| formula | space group | method | mean atomic volume [Å³ per atom] |
|---|---|---|---|
| Sr2LaTe3 (strontium lanthanum telluride) | P-3m1 | DFT-PBEsol | 34.5 |
| Li2TlAsSe2S2 | Fmm2 | AM05 | 23.6 |
| CaMg2Al2N4 (calcium magnesium aluminum nitride) | Cm | DFT-r2SCAN | 11.9 |
| In3Ga5P4As4 | Cm | MACE-MPA-0+D3(BJ) (machine-learned potential) | 23.6 |
| BaAs (barium arsenide) | P-62m | DFT-PBEsol | 34.9 |
| AgCd2GaSe4 (silver cadmium gallium selenide) | Fmm2 | DFT-PBEsol | 26.2 |
| intermetallic Ta3NbCr8 | P-4m2 | DFT-r2SCAN | 13.6 |
| intermetallic ScTa2Ru | Immm | DFT-PBEsol | 17.0 |